{"compound": "ScTaIr₆", "space_group": "P4/mmm", "method": "DFT (r2SCAN)", "elastic modulus c11 [GPa]": 457, "elastic modulus c12 [GPa]": 227, "elastic modulus c13 [GPa]": 223, "elastic modulus c33 [GPa]": 450, "elastic modulus c44 [GPa]": 223, "elastic modulus c66 [GPa]": 231}
{"compound": "Ca₄AgAuN₂", "space_group": "Amm2", "method": "DFT (r2SCAN)", "elastic modulus c44 [GPa]": 28.7, "elastic modulus c55 [GPa]": 36.6, "elastic modulus c66 [GPa]": 32.5}
{"compound": "C₁₆H₂₃N₃O₆", "space_group": "P1", "method": "r2SCAN+rVV10", "elastic modulus c11 [GPa]": 26.9, "elastic modulus c12 [GPa]": 10.9, "elastic modulus c13 [GPa]": 13.1, "elastic modulus c22 [GPa]": 18.7, "elastic modulus c23 [GPa]": 9.1, "elastic modulus c33 [GPa]": 20.8}
{"compound": "AgNiF3", "space_group": "Pnma", "method": "r2SCAN+U", "elastic modulus c11 [GPa]": 136, "elastic modulus c12 [GPa]": 76.6, "elastic modulus c13 [GPa]": 85.3, "elastic modulus c22 [GPa]": 139, "elastic modulus c23 [GPa]": 93.5, "elastic modulus c33 [GPa]": 143}